Calculations on gaseous B(OEt)⁺ (doublet, cation of: ethoxoboron) with ωB97X-D3(BJ) yield a Hirshfeld charge on the B atom of 0.65 e, a Hirshfeld charge on the ethoxo ligand of 0.35 e, a Hirshfeld spin population on the B atom of 0.99 and a Hirshfeld spin population on the ethoxo ligand of 0.01.
Calculations on Si3Ge:C (P-4m2, [C] = 3.8×10²⁰ cm⁻³, 3.12% of Ge sites) (long-range-ordered alloy, regularly spaced neutral dopants, constrained to the pristine r2SCAN cell, no SO coupling) with LAK on r2SCAN geometries (remark: not checked against measurements) yield a dopant scattering potential for electrons (rms matrix element times cell volume, between states 0.57 Å⁻¹ apart and 0.21 eV from the band edge) of 22 eV Å³.
Calculations on a C atom (in CO2; bonded to 2 O, and to C of the surface) of reacted CO2 (turned into C2H3O2 (with CH3 from the slab, on Si)) on SiO2(101) (α-cristobalite, 4.9 Si–CH3 nm⁻²) (surface coverage 0.61 nm⁻²) with PBEsol ΔSCF on r2SCAN+rVV10 geometries (remark: not checked against measurements; other products may be lower; less sure, as electrons probably drifted into a level that the hole pulls down) yield a core-level C 1s binding-energy shift (relative to C bonded to 2 O in gaseous CO2) of -3.47 eV.
Calculations on the 16-formula-unit anatase TiO2 cell containing 4 F_O and 1 titanium vacancy (V_Ti) (lowest in energy of the arrangements tried, cell shape and volume relaxed, space group C2, parent anatase cell axes with a ≤ b) with PBEsol (remark: the same calculation in PBEsol on the r2SCAN+rVV10 structure missed its lab check) yield an optical permittivity along a of 6.10, an optical permittivity along b of 6.10 and an optical permittivity along c of 5.72.
With HSE06, we obtain for substitutional Cu (Cu_C) in C (#227) (net spin moment: 3 μB for charge 0, 2 μB for charge -1) a transition level above valence band (0/-1) of 2.70 eV and a transition level below conduction band (0/-1) of 2.59 eV.
Calculations on interfacial Ti in the Rh(111)/Si3N4(0001) coincidence interface (beta polymorph of Si3N4) (area per solute 1.56 nm², supercell with 25:3 surface cells, rotation angle 30°, in-plane strains in Si3N4 of 2% and 2%) with PBEsol (remark: the same calculation in r2SCAN missed its lab check; an idealized interface, with no sites tried inside the Si3N4; includes a transfer of charge that parted faces wouldn't have) yield a Rice-Wang change in the work of separation per solute atom (negative if embrittling) (solute on the Si3N4 fracture surface) of 1.65 eV.
Calculations on HfSb2 (Pnnm) (r2SCAN structure, axes c < a < b) with r2SCAN + SOC yield a ballistic conductance per area (across the (001) plane) of 0.0880 ×10¹⁵ S/m², a ballistic conductance per area (across the (100) plane) of 0.0576 ×10¹⁵ S/m², a ballistic conductance per area (across the (010) plane) of 0.0977 ×10¹⁵ S/m², a ballistic conductance per area (across the (110) plane) of 0.0721 ×10¹⁵ S/m², a ballistic conductance per area (across the (101) plane) of 0.0859 ×10¹⁵ S/m² and a ballistic conductance per area (across the (011) plane) of 0.0910 ×10¹⁵ S/m².
With ωB97X-D3(BJ), we obtain for the transition state of the gas-phase silylation MoO2Cl2 + Si2Cl6 → MoO2(SiCl3)Cl + SiCl4 (singlet path) a magnitude of the imaginary frequency of 115 cm-1, a Mo-Si distance (additional bond between the two reactants) of 3.08 Å, a Mo-Si Mayer bond order (additional bond between the two reactants) of 0.22, a Mo-Cl distance (additional bond between the two reactants) of 2.77 Å, a Mo-Cl Mayer bond order (additional bond between the two reactants) of 0.33 and a total Hirshfeld charge on the first reactant's atoms of -0.03 e.
With r2SCAN-D4/SMD//B3LYP-D4, we obtain for the reaction of the SiO2 model cluster Si(OH)3-OSiH3 with HF2⁻ and NH4⁺ in water that breaks the Si–O bond (associative mechanism, 3 additional explicit waters, preformed etchant complex at 1 mol/L) (remark: this method missed its lab check; in ωB97M-V/SMD it lies below a neighboring minimum, so is no barrier from that side) a Gibbs energy of the second transition state relative to the separated reactants (H transfer, 25 °C) of 27.2 kJ/mol.
With r2SCAN + Landauer transport, we obtain for the hcp Hf twin boundary with twin plane (31-42) (remark: this method missed its lab check; may depend on the cell's size) a specific resistance of 3.09 fΩ m², a mean electron reflection probability of 61.4 % and a Landauer conductance per area of 0.1988 ×10¹⁵ S/m².
With LDA on rescaled PBEsol geometries, we obtain for Ir(223) (#225) (off-cut from (111), not reconstructed) (remark: not checked against measurements) a surface energy of 3.14 J/m2.
With r2SCAN on HSE06 geometries, we obtain for La on Hf's site in HfZrO4 (Pc) (polar orthorhombic phase, Hf and Zr in alternate (001) planes, charge +1, spin 1, about C1 symmetry, nucleus: O with 1 O at 2.08 Å, 2 Hf at 2.20 to 2.26 Å and 2 Zr at 2.21 to 2.32 Å, 6.37 Å from the atom with the most spin) (remark: a lower, rearranged state exists; the defect's images may have set the spin's place) a quadrupole coupling eQVzz/h of ¹⁷O of -5.70 MHz and a net spin on the atom (in its Voronoi cell) of 0.373 electrons.
Calculations on the gas-phase dissociation WOI⁺ → WI + O⁺ with ωB97M-V//ωB97X-D3(BJ) (remark: not checked against measurements) yield a dissociation energy at 0 K of 12.92 eV.
Calculations on the gas-phase reaction AlMe(NH2)2 → AlMe(NH2) + NH2 with PBE0-D3(BJ) yield a Al-N distance to the leaving ligand in the reactant of 1.774 Å, a total Wiberg-Mayer bond order to the leaving ligand of 0.91, a relaxed force constant of the bond that breaks of 381 N/m, a Bader charge on the leaving ligand in the reactant of -0.82 e and an electronic dissociation energy to unrelaxed fragments of 448 kJ/mol.
Calculations on RuH2(PF3)3 + H2 → RuH4(PF3)3 (gas phase, oxidative addition) with PW6B95-D3(BJ)//ωB97X-D3(BJ) (remark: the same calculation in ωB97M-V missed its lab check on activation energies) yield a transition-state enthalpy at 298 K (relative to the separated reactants, singlet path, step 2 of 2) of -44.7 kJ/mol.
With one-shot HSE06 on r2SCAN+rVV10 orbitals and geometries, we obtain for an unsupported (100) nanosheet comprising 6 cationic layers of m-HfO2 (P21/c) (under -1.5% biaxial strain, clean surfaces) (remark: not checked against measurements; the k-mesh can miss a band edge) an electron affinity (from the bulk band edge, mean of both faces) of 2.75 eV.